First-principles data

| Compound | Symmetry | Functional | Formation enthalpy [eV/atom] |
|---|---|---|---|
| triclinic W2Mo2Se7S | P1, #1 | r2SCAN+rVV10 | -0.73 |